Calculated properties

compound & space group & theory & result \\
\hline
LaRu$_{2}$As$_{2}$ & I4/mmm, No. 139 & DFT-r2SCAN & square root of the c-axis mean-square displacement (MSD) of La at 298 K 0.097 Å; root-mean-square displacement of lanthanum perpendicular to the c axis at 298 K 0.088 Å; square root of the c-axis mean-square displacement (MSD) of Ru at 298 K 0.156 Å; root-mean-square displacement of ruthenium perpendicular to the c axis at 298 K 0.065 Å; square root of the c-axis mean-square displacement (MSD) of As at 298 K 0.105 Å; root-mean-square displacement of arsenic perpendicular to the c axis at 298 K 0.095 Å \\
cuspidine-type Gd$_{4}$Ga$_{2}$O$_{9}$ & - & DFT-r2SCAN & Gd rms displacement from equilibrium along a, ⟨u_a²⟩^(1/2), at 298 K 0.067 Å; Gd rms displacement from equilibrium along b, ⟨u_b²⟩^(1/2), at 298 K 0.069 Å; square root of the c-axis mean-square displacement (MSD) of Gd at 298 K 0.075 Å; Ga rms displacement from equilibrium along a, ⟨u_a²⟩^(1/2), at 298 K 0.071 Å; Ga rms displacement from equilibrium along b, ⟨u_b²⟩^(1/2), at 298 K 0.067 Å; square root of the c-axis mean-square displacement (MSD) of Ga at 298 K 0.066 Å \\
Ba2SnS4 & P21/c & r2SCAN+rVV10 & Ba rms displacement from equilibrium along a, ⟨u_a²⟩^(1/2), at 298 K 0.133 Å; Ba rms displacement from equilibrium along b, ⟨u_b²⟩^(1/2), at 298 K 0.135 Å; square root of the c-axis mean-square displacement (MSD) of Ba at 298 K 0.116 Å; Sn rms displacement from equilibrium along a, ⟨u_a²⟩^(1/2), at 298 K 0.118 Å; Sn rms displacement from equilibrium along b, ⟨u_b²⟩^(1/2), at 298 K 0.112 Å; square root of the c-axis mean-square displacement (MSD) of Sn at 298 K 0.102 Å \\
NaLi$_{2}$AcBi$_{2}$ & P$\bar{3}$m1, No. 164 & r2SCAN+rVV10 & square root of the c-axis mean-square displacement (MSD) of Bi at 298 K 0.100 Å; root-mean-square displacement of bismuth perpendicular to the c axis at 298 K 0.093 Å \\
Ni$_{6}$O$_{7}$ & P$\bar{1}$, No. 2 & r2SCAN+U & Ni rms displacement from equilibrium along a, ⟨u_a²⟩^(1/2), at 298 K 0.060 Å; Ni rms displacement from equilibrium along b, ⟨u_b²⟩^(1/2), at 298 K 0.059 Å; square root of the c-axis mean-square displacement (MSD) of Ni at 298 K 0.063 Å; O rms displacement from equilibrium along a, ⟨u_a²⟩^(1/2), at 298 K 0.069 Å; O rms displacement from equilibrium along b, ⟨u_b²⟩^(1/2), at 298 K 0.068 Å; square root of the c-axis mean-square displacement (MSD) of O at 298 K 0.072 Å \\
Ba$_{2}$MgC$_{6}$O$_{6}$N$_{6}$ & R$\bar{3}$, No. 148 & DFT-r2SCAN & square root of the c-axis mean-square displacement (MSD) of Ba at 298 K 0.107 Å; root-mean-square displacement of barium perpendicular to the c axis at 298 K 0.085 Å; square root of the c-axis mean-square displacement (MSD) of Mg at 298 K 0.095 Å; root-mean-square displacement of magnesium perpendicular to the c axis at 298 K 0.084 Å; square root of the c-axis mean-square displacement (MSD) of C at 298 K 0.098 Å; root-mean-square displacement of carbon perpendicular to the c axis at 298 K 0.077 Å \\
calcite-type AlBO$_{3}$ & R$\bar{3}$c, No. 167 & DFT-r2SCAN & square root of the c-axis mean-square displacement (MSD) of Al at 298 K 0.056 Å; root-mean-square displacement of aluminum perpendicular to the c axis at 298 K 0.054 Å; square root of the c-axis mean-square displacement (MSD) of B at 298 K 0.066 Å; root-mean-square displacement of boron perpendicular to the c axis at 298 K 0.054 Å; square root of the c-axis mean-square displacement (MSD) of O at 298 K 0.066 Å; root-mean-square displacement of oxygen perpendicular to the c axis at 298 K 0.055 Å \\
SrPd & Cmcm, No. 63 & DFT-r2SCAN & Sr rms displacement from equilibrium along a, ⟨u_a²⟩^(1/2), at 298 K 0.110 Å; Sr rms displacement from equilibrium along b, ⟨u_b²⟩^(1/2), at 298 K 0.109 Å; square root of the c-axis mean-square displacement (MSD) of Sr at 298 K 0.114 Å; Pd rms displacement from equilibrium along a, ⟨u_a²⟩^(1/2), at 298 K 0.123 Å; Pd rms displacement from equilibrium along b, ⟨u_b²⟩^(1/2), at 298 K 0.127 Å; square root of the c-axis mean-square displacement (MSD) of Pd at 298 K 0.113 Å \\
CaP3 & P-1 & DFT-r2SCAN & Ca rms displacement from equilibrium along a, ⟨u_a²⟩^(1/2), at 298 K 0.095 Å; Ca rms displacement from equilibrium along b, ⟨u_b²⟩^(1/2), at 298 K 0.111 Å; square root of the c-axis mean-square displacement (MSD) of Ca at 298 K 0.106 Å; P rms displacement from equilibrium along a, ⟨u_a²⟩^(1/2), at 298 K 0.088 Å; P rms displacement from equilibrium along b, ⟨u_b²⟩^(1/2), at 298 K 0.095 Å; square root of the c-axis mean-square displacement (MSD) of P at 298 K 0.096 Å \\
Ag$_{2}$HfF$_{6}$ & P$\bar{6}$2m, No. 189 & DFT-r2SCAN & square root of the c-axis mean-square displacement (MSD) of Ag at 298 K 0.164 Å; root-mean-square displacement of silver perpendicular to the c axis at 298 K 0.104 Å; square root of the c-axis mean-square displacement (MSD) of Hf at 298 K 0.075 Å; root-mean-square displacement of hafnium perpendicular to the c axis at 298 K 0.085 Å; square root of the c-axis mean-square displacement (MSD) of F at 298 K 0.114 Å; root-mean-square displacement of fluorine perpendicular to the c axis at 298 K 0.117 Å \\
SrMgPt & Pnma & DFT-r2SCAN & Pt rms displacement from equilibrium along a, ⟨u_a²⟩^(1/2), at 298 K 0.095 Å; Pt rms displacement from equilibrium along b, ⟨u_b²⟩^(1/2), at 298 K 0.095 Å; square root of the c-axis mean-square displacement (MSD) of Pt at 298 K 0.112 Å \\
ordered MgSnAs$_{0.5}$P$_{1.5}$ & C2, No. 5 & r2SCAN+rVV10 & Mg rms displacement from equilibrium along a, ⟨u_a²⟩^(1/2), at 298 K 0.118 Å; Mg rms displacement from equilibrium along b, ⟨u_b²⟩^(1/2), at 298 K 0.113 Å; square root of the c-axis mean-square displacement (MSD) of Mg at 298 K 0.115 Å; Sn rms displacement from equilibrium along a, ⟨u_a²⟩^(1/2), at 298 K 0.096 Å; Sn rms displacement from equilibrium along b, ⟨u_b²⟩^(1/2), at 298 K 0.101 Å; square root of the c-axis mean-square displacement (MSD) of Sn at 298 K 0.101 Å \\
type-d KCuF$_{3}$ & - & DFT-r2SCAN & square root of the c-axis mean-square displacement (MSD) of K at 298 K 0.120 Å; root-mean-square displacement of potassium perpendicular to the c axis at 298 K 0.125 Å; square root of the c-axis mean-square displacement (MSD) of Cu at 298 K 0.076 Å; root-mean-square displacement of copper perpendicular to the c axis at 298 K 0.086 Å; square root of the c-axis mean-square displacement (MSD) of F at 298 K 0.122 Å; root-mean-square displacement of fluorine perpendicular to the c axis at 298 K 0.129 Å \\
Ba$_{3}$Nb$_{2}$MoO$_{9}$ & P$\bar{3}$m1, No. 164 & r2SCAN+U & square root of the c-axis mean-square displacement (MSD) of Ba at 298 K 0.077 Å; root-mean-square displacement of barium perpendicular to the c axis at 298 K 0.077 Å; square root of the c-axis mean-square displacement (MSD) of Nb at 298 K 0.052 Å; root-mean-square displacement of niobium perpendicular to the c axis at 298 K 0.053 Å; square root of the c-axis mean-square displacement (MSD) of Mo at 298 K 0.051 Å; root-mean-square displacement of molybdenum perpendicular to the c axis at 298 K 0.051 Å \\
MnZr(AsO4)2 & I-4m2 & r2SCAN+U & square root of the c-axis mean-square displacement (MSD) of O at 298 K 0.078 Å; root-mean-square displacement of oxygen perpendicular to the c axis at 298 K 0.095 Å \\
Ba$_{2}$Mn(PO$_{4}$)$_{2}$ & P2$_{1}$/c, No. 14 & r2SCAN+U & Ba rms displacement from equilibrium along a, ⟨u_a²⟩^(1/2), at 298 K 0.117 Å; Ba rms displacement from equilibrium along b, ⟨u_b²⟩^(1/2), at 298 K 0.107 Å; square root of the c-axis mean-square displacement (MSD) of Ba at 298 K 0.095 Å; Mn rms displacement from equilibrium along a, ⟨u_a²⟩^(1/2), at 298 K 0.091 Å; Mn rms displacement from equilibrium along b, ⟨u_b²⟩^(1/2), at 298 K 0.110 Å; square root of the c-axis mean-square displacement (MSD) of Mn at 298 K 0.092 Å \\